First-principles data

According to r2SCAN+rVV10, the reaction HfCp(NMe2)3 → Hf(C5H5)(NMe2)2* + NMe2* (HfCp(NMe2)3 = (cyclopentadienyl)tris(dimethylamido)hafnium) on bare W-terminated WC(0001) (slab cell with a surface area of 0.88 nm²) (remark: crowded by its periodic images) has a Hf–N separation at the saddle point for the bond that breaks of 2.83 Å and a lower bound for the imaginary normal-mode frequency of the first-order saddle point of 214 1/cm.
At the r2SCAN+rVV10 level, the reaction Hf(NEtMe)4 → Hf(NEtMe)3* + NEtMe* (with further changes of bonds; Hf(NEtMe)4 = tetrakis(ethylmethylamido)hafnium) on bare NiSi(010), in the setting Pnma, whose b is the shortest axis (2.26 nm² cell) (remark: other bonds change too; the saddle may be that of another motion; the slab has a lower form) shows a Hf–N separation at the saddle point for the bond that breaks of 4.06 Å and a lower bound for the imaginary normal-mode frequency of the first-order saddle point of 151 1/cm.